compound; space group; case; method; remark; shortest Ta–N bond length at peak stress among bonds present in the unstrained crystal [Å]; length of the longest original Ta–N bond at the stress maximum [Å]
hexagonal TaN (tantalum(III) nitride); P6̄m2; WC-type, uniaxial compression along [21̄1̄0], other stress components relaxed; r2SCAN; past the first instability in r2SCAN; 2.12; 2.29